First-principles data

## tetragonal Sr2HfZrO6 (P4/m)
DD-r²SCANH results
strong-absorption onset (α = 10 μm⁻¹): 6.734 eV
optical reflectivity at a wavelength of 589 nm: 10.86 %
refractive index n (λ = 589 nm): 1.983
extinction coefficient k at 589 nm: 0.000
refractive index n (λ = 193 nm): 2.502
extinction coefficient k at 193 nm: 0.043

## (110) tetragonal Sc3CoZn2 surface (P4/mmm), 4.5 Å film
PBEsol results
remark: doubtful
maximum atom-resolved spin moment: 0.000 μ_B

## CaLaZnIn, (110) surface slab, about 8 Å thick
GAM results
work function Φ: 3.2 eV

## (10-10) trigonal CaAu2AgAl2 surface (P-3m1), 7.7 Å film
HSE06 results
N(E) within ~0.2 eV of EF: 0.291 states/eV per atom

## Ru3Pt5 (P4/mmm), Ag substituting for Ru (site 2 of 2), 16.7% Ag
r2SCAN results
N(E) within ~0.4 eV of EF: 1.239 states/eV per atom

## monoclinic ScGe2 (C2/c)
r2SCAN results
N(E) within ~0.4 eV of EF: 0.381 states/eV per atom

## (110) orthorhombic RuB2 surface, 9.7 Å film
PBEsol results
surface energy per unit area: 2.4 J/m²

## Sn5GeSi4 (Cm), neutral Ge interstitial, 30-atom cell, from the pure elements
r2SCAN results
defect formation energy: 3.3 eV